Calculated properties

Calculations on ZrHf$_{3}$Pb$_{4}$S$_{12}$ [Pm] with WC (remark: doubtful: it includes the strain energy of another functional's geometry) yield a PbZrS$_{3}$–PbHfS$_{3}$ mixing energy (Pnma endmembers as reference) of 0.153 meV per atom.

Calculations on ZrHfPb$_{2}$S$_{6}$ [Pmc2$_{1}$] with HSE03 (remark: doubtful: it includes the strain energy of another functional's geometry) yield a PbZrS$_{3}$–PbHfS$_{3}$ mixing energy (Pnma endmembers as reference) of 0.377 meV per atom.

Calculations on Pb4HfZr3S12 [Pm] with WC (remark: doubtful: it includes the strain energy of another functional's geometry) yield a PbZrS$_{3}$–PbHfS$_{3}$ mixing energy (Pnma endmembers as reference) of 0.163 meV per atom.